Calculated properties

| Formula | Space group | Case | Theory | Remark | Result |
|---|---|---|---|---|---|
| Br2 Mn1 S2 Ti1 | Pmm2, orthorhombic | - | rev-vdW-DF2 | - | a 3.536 angstrom; unit-cell edge length b 4.859 angstrom; unit cell dimension c 7.634 angstrom; calculated density 4.137 g/cc; average nearest-neighbor distance ⟨dNN⟩ 2.473 angstrom; average interlayer spacing 7.634 angstrom |
| GeSn3O8 | R3m | - | MS2 | doubtful: it includes the strain energy of another functional's geometry | E_form -1.29 eV per atom |
| Cd5 S1 Se6 Zn2 | R3m, rhombohedral | - | HSE06@PBE | - | calculated largest gap near EF 1.433 eV; calculated gap between the highest occupied and lowest unoccupied levels 1.433 eV |
| Mn1 N2 V1 | R-3m, rhombohedral | - | SevenNet-l3i5 (machine-learned potential) | - | E_form -0.69 eV per atom |
| (11-20) Ga1 In1 Sb2 surface | P3m1, trigonal | 4.5 Å thick film | PBEsol+D3 | - | ionization potential 4.96 eV |
| BiSbTe3 | R3m | sheet, 1 layer | PBE0@PBE | - | calculated direct band gap 1.945 eV |
| Cd1 Ge1 O4 Zn1 | Pmc2_1, orthorhombic | - | GGA-PBEsol | - | V/N 10.7 Å³ per atom |
| wurtzite indium mononitride | P6_3mc, hexagonal | carbon incorporated on the nitrogen sublattice (C_N), 1-in-18 doping, with -1.5% equibiaxial strain parallel to (0001) | GGA-PBEsol | - | a 3.478 angstrom; unit cell dimension c 5.821 angstrom; average nearest-neighbor distance at the 4-coordinate dopant site 2.149 angstrom; relative change in mean atomic volume 0.468 % |
| As1 In3 P2 | Cc, monoclinic | - | AM05 | - | hole effective mass (harmonic mean over directions) 0.079 mₑ |
| Mo1 Pt1 | - | (001) film, thickness ≈ 10 Å, indexed as {10-10} in the underlying hexagonal cell | optB86b-vdW | - | WF 5.27 eV |
| epsilon-iron monosilicide | - | neutral vacancy on the iron sublattice (V_Fe), 32-atom host supercell, Si-rich regime | GGA-PBEsol | - | formation energy E_f 0.16 eV |
| V1 W2 | Fmmm, orthorhombic | - | MACE-MPA-0 (machine-learned potential) | - | V/N 15.4 Å³ per atom |